Calculated properties

Calculations on C₁₄H₆Mn₂O₆ (space group P1̄, No. 2) (under 6 GPa) with r2SCAN+rVV10 (remark: doubtful) yield an electron band mass of 4.98 m_e.